[DFT (r2SCAN)] ZnHfN2 (P3m1, trigonal), external pressure of 15 GPa: volumetric change = -6.191 %
[DFT (r2SCAN)] Ba2TaO4 (I4/mmm), at 4 GPa: volumetric change = -2.891 %
[DFT (r2SCAN)] BaBi2ZrO6 (R-3, rhombohedral), external pressure of 4.5 GPa: volumetric change = -6.058 %
[DFT (r2SCAN)] B7P2Bi3Sb2 (R3m, rhombohedral), external pressure of 2.5 GPa: volumetric change = -2.280 %
[DFT (r2SCAN)] Al2Se2Te (I41md), at 2 GPa: volumetric change = -6.399 %
[DFT (r2SCAN)] ScGaAl2N4 (P3m1), at 3 GPa: volumetric change = -1.556 %
[DFT (r2SCAN)] Mn2CoZn (P4mm, tetragonal), external pressure of 10 GPa: volumetric change = -12.48 %
[DFT (r2SCAN)] Cu4S3O (I-42m), at 5 GPa: volumetric change = -5.066 %
[r2SCAN+D3(BJ)] TiF (R-3m, rhombohedral), external pressure of 3 GPa: volumetric change = -3.901 %
[DFT (r2SCAN)] Be4SeTe3 (P-4m2, tetragonal), external pressure of 6 GPa: volumetric change = -7.735 %
[hybrid DFT (HSE06)] MgCdGe2As4 (I-4, tetragonal), external pressure of 1 GPa: volumetric change = -1.580 %
[r2SCAN+D3(BJ)] TiPtS2Se2 (P-3m1, trigonal), external pressure of 3 GPa: volumetric change = -6.784 %
[r2SCAN+D3(BJ)] Cr2S3Se (P3m1), at 2 GPa: volumetric change = -4.259 %
[DFT (r2SCAN)] La2Ge2Se (R-3m, rhombohedral), external pressure of 4 GPa: volumetric change = -5.271 %
[HSE06+D3] AlS (P63/mmc, hexagonal), external pressure of 3 GPa: volumetric change = -8.450 %
[hybrid DFT (HSE06)] famatinite InGa3As4, external pressure of 6 GPa: volumetric change = -7.189 %
[DFT (r2SCAN)] Ca2LaTaO6 (R-3, rhombohedral), external pressure of 10 GPa: volumetric change = -6.438 %
[hybrid DFT (HSE06)] Ba2OsBiO6 (R-3, rhombohedral), external pressure of 6 GPa (remark: not the ground state): volumetric change = -3.831 %
[rev-vdW-DF2] rhombohedral MoS2, external pressure of 4 GPa: volumetric change = -6.689 %
[DFT (r2SCAN)] GeSi3 (P3m1, trigonal), external pressure of 4 GPa: volumetric change = -3.938 %
[hybrid DFT (HSE06)] Sr3VPO8 (R3m, rhombohedral), external pressure of 5 GPa: volumetric change = -4.956 %
[DFT (r2SCAN)] Mo2N (R-3m), at 8 GPa: volumetric change = -2.308 %
[DFT (r2SCAN)] GaAlN2 (P4/mmm, tetragonal), external pressure of 3 GPa: volumetric change = -1.107 %
[DFT (r2SCAN)] Ba4Hf3O10 (I4/mmm, tetragonal), external pressure of 4 GPa: volumetric change = -2.578 %
[r2SCAN+D3(BJ)] SnZnSe2 (R3m, rhombohedral), external pressure of 1 GPa: volumetric change = -3.414 %
[DFT (r2SCAN)] Mo3Co3Al2 (R32, rhombohedral), external pressure of 12 GPa: volumetric change = -4.859 %
[DFT (r2SCAN)] Ti3TaIn2 (P4/mmm), at 10 GPa: volumetric change = -7.069 %
[r2SCAN+D3(BJ)] 2H-SnS2 (P-3m1, trigonal), external pressure of 1.5 GPa: volumetric change = -4.470 %
[DFT (r2SCAN)] InAl3P3Bi (P3m1, trigonal), external pressure of 1.5 GPa: volumetric change = -2.080 %
[DFT (r2SCAN)] ScAlN2 (P3m1, trigonal), external pressure of 10 GPa: volumetric change = -9.648 %
[DFT (PBEsol)] CsNdS2 (P63/mmc, hexagonal), external pressure of 1 GPa: volumetric change = -2.285 %
[r2SCAN+D3(BJ)] TiPt2Se6 (P-3m1), at 6 GPa: volumetric change = -10.47 %